First-principles data

PtFe6Ge (space group P4/mmm), -2.4% uniaxial strain along [001], other dimensions held by SevenNet-l3i5 (machine-learned potential) (remark: doubtful: it relaxed to a cell whose proportions differ from the given one's by over 8%) -> total energy per atom referenced to zero strain 4.087 meV/atom, uniaxial tensile stress (negative in compression) -4.355 GPa
rock-salt BiY (space group Fm-3m) by DFT-PBEsol -> bulk modulus B 63 GPa
rhombohedral TaBiBa2O6, -1% biaxial strain in the (0001) plane by vdW-DF2 -> electron band mass 0.48 m₀
Ga2YLaO6 (space group P3m1) by MACE-MPA-0 (machine-learned potential) (remark: without LO-TO splitting) -> highest optical phonon frequency at Γ 561 cm^-1